Calculated properties

With r²SCAN+rVV10//rev-vdW-DF2, we obtain for the reaction acac* → CH3C(CH)O* + CH3CO* on Al-terminated NiAl(100) (acac: acetylacetonate) (remark: the same calculation in rev-vdW-DF2 missed its lab check; the barrier may be too low, as DFT didn't follow the whole path) an activation energy (Ea) relative to the adsorbed reactant state of 0.32 eV.
With rev-vdW-DF2, we obtain for splitting of RuCl₂(CO)₃* into RuCl₂(CO)₂* and CO* on the (0001) face of ruthenium with preadsorbed chlorine at 3.9 × 10¹⁴ cm⁻² (surface cell area 1.02 nm²) (remark: this method missed its lab check on clean surfaces' barriers; the layer rearranges into a higher form than its reference, and a lower one may exist; the saddle has no imaginary mode on a rigid slab) an activation energy (Ea) relative to the adsorbed reactant state of 0.14 eV.
With optB88-vdW//rev-vdW-DF2, we obtain for the reaction tmm* → CH2CCH2* + CH2* on Hf/N-terminated HfN(100) (tmm: trimethylenemethane) (remark: the same calculation in rev-vdW-DF2 missed its lab check) an activation energy (Ea) relative to the adsorbed reactant state of 2.05 eV.
Calculations on the reaction MoF6* → MoF5* + F* on Si-terminated tetragonal MoSi2(112) precovered with 7.3 F per nm² (1.24 nm² cell) with rev-vdW-DF2 (remark: this method missed its lab check on clean surfaces' barriers; the surface itself rearranges; the layer rearranges into a higher form than its reference, and a lower one may exist; may include a further rebuilding of the surface; the saddle is mainly another motion than the bond's breaking) yield an activation energy (Ea) relative to the adsorbed reactant state of 0.41 eV.
Calculations on the reaction CH2C* → CH2* + C* on Co/Si-terminated CoSi2(110) with RPBE//rev-vdW-DF2 yield an activation energy (Ea) relative to the adsorbed reactant state of 1.59 eV.
With RPBE//rev-vdW-DF2, we obtain for CH₃OH* → CH₂OH* + H* on Ir(111) with 1.9 hfac ligands per nm² preadsorbed (1.61 nm² cell, hfac: hexafluoroacetylacetonate) (remark: the reactant is unbound in this method, so this means little) an activation energy (Ea) relative to the adsorbed reactant state of 0.97 eV.
With r²SCAN+rVV10//rev-vdW-DF2, we obtain for the reaction Ni(CH3N(CH3)CH2C(CH3)O)(dmap)* → Ni(dmap)* + CH3N(CH3)CH2C(CH3)O* on Ni/Si-terminated NiSi(010) (axes b < a < c) (dmap: 1-dimethylamino-2-propoxide) (remark: the same calculation in rev-vdW-DF2 missed its lab check; the saddle has no imaginary mode on a rigid slab; the surface itself rearranges; an earlier saddle may be higher) an activation energy (Ea) relative to the adsorbed reactant state of 0.45 eV.
Calculations on the reaction cyclo[C(CH3)(NCH3)N(CH3)Si]* → SiN(C(CH3)(NCH3))(CH3)* on Ni(111) with RPBE//rev-vdW-DF2 (remark: a bond is so stretched that an adsorbate may be little more than its pieces; the saddle has no imaginary mode on a rigid slab) yield an activation energy (Ea) relative to the adsorbed reactant state of 0.22 eV.
Calculations on the reaction CH3CH(CH3)NCHCH3* → CH3CH(CH3)NCCH3* + H* on Al/Cu-terminated η2-CuAl(001) (axes b < c < a) with RPBE//rev-vdW-DF2 yield an activation energy (Ea) relative to the adsorbed reactant state of 0.36 eV and an ETS relative to the gas-phase reactant of -0.11 eV.
Calculations on the reaction H2* → 2 H* on Mo(321) precovered with 2.4 (Cp) per nm² (1.67 nm² cell) with rev-vdW-DF2 (remark: this method missed its lab check on clean surfaces' barriers; the layer has a lower arrangement that the search missed) yield an activation energy (Ea) relative to the adsorbed reactant state of 0.05 eV, a transition-state energy relative to the separately adsorbed products of 1.06 eV and an ETS relative to the gas-phase reactant of -0.34 eV.
With optB88-vdW//rev-vdW-DF2, we obtain for the surface reaction AlCl₂F* → AlCl₂* + F* on aluminum-terminated D023-ZrAl₃(110) (remark: the same calculation in rev-vdW-DF2 missed its lab check) an activation energy (Ea) relative to the adsorbed reactant state of 0.52 eV and an ETS relative to the gas-phase reactant of -1.78 eV.
Calculations on the reaction Co(tmeda)(C2H4)* → Co(C2H4)* + tmeda* on Co(0001) (tmeda: tetramethylethylenediamine) with RPBE//rev-vdW-DF2 (remark: the barrier may be too low, as DFT didn't follow the whole path) yield an activation energy (Ea) relative to the adsorbed reactant state of 1.35 eV.